Calculated properties

[Ce(C2O4)(H2O)6]²⁺ in aqueous solution, square antiprismatic, singlet, ligand bound by 2 carboxyl O; ligand, in any protonation state: oxalate / ωB97M-V/SMD//B3LYP-D4 with no outer waters / lowest Wiberg bond order from Ce to the ligand's carboxyl O: 0.77 / highest Wiberg bond order from Ce to the ligand's carboxyl O: 0.78 / lowest Wiberg bond order from Ce to water: 0.40 / highest Wiberg bond order from Ce to water: 0.43